Simulation summary

At the TASK on r²SCAN+rVV10 geometries level, a wurtzite Al₀.₆₇Sc₀.₃₃N(0001) capacitor with short-circuited Pt(111) electrodes (8 cation planes thick, ordered alloy with zigzag chains of the rarer cation, fcc Pt strained to fit the film, abrupt single-domain model, with 1/3 N removed for each outermost cation at its top interface) (remark: not checked against measurements; such voltages were far off in lab checks, mostly with the wrong sign) shows an internal bias voltage at zero displacement field (top minus bottom electron barrier height) of -1.13 V.
According to TASK on r²SCAN+rVV10 geometries, a short-circuited Ru(0001)/Hf₀.₅Zr₀.₅O₂(111)/Ru(0001) capacitor with a polar Pca2_1 film (6 cation planes thick, ordered alloy, hcp Ru strained to fit the film, abrupt single-domain model, polarization counted from cubic fluorite, with Al in place of all the outermost cations and 1/2 O removed for each outermost cation at its top interface) (remark: not checked against measurements; such voltages were far off in lab checks, mostly with the wrong sign) has an internal bias voltage at zero displacement field (top minus bottom electron barrier height) of -0.02 V.
At the LDA on r²SCAN+rVV10 geometries level, a short-circuited capacitor of tetragonal P4mm BaTiO₃(001) with TiC(001) electrodes (16 cation planes thick, ending in TiO2 below and BaO above, rock-salt TiC strained to fit the film, abrupt single-domain model) (remark: not checked against measurements; the electrode is strained by up to 8.2%; a band edge may be pinned at the Fermi level; sensitive to the k-mesh; carriers spilled into the film in r2SCAN+rVV10, so barriers and fields reflect a pinned band edge, not the interface; such voltages were far off in lab checks, mostly with the wrong sign) shows an internal bias voltage at zero displacement field (top minus bottom electron barrier height) of -0.27 V.
According to PBEsol on r²SCAN+rVV10 geometries, a shorted capacitor of polar (Pca21) Hf0.5Zr0.5O2 (001) between Mo(110) electrodes (8 cation planes thick, ordered alloy, bcc Mo strained to fit the film, single domain, polarization counted from cubic fluorite, with Si in place of all the outermost cations at its top interface) (remark: not checked against measurements; an interface reacted; such voltages were far off in lab checks, mostly with the wrong sign) has an internal bias voltage at zero displacement field (top minus bottom electron barrier height) of -0.31 V.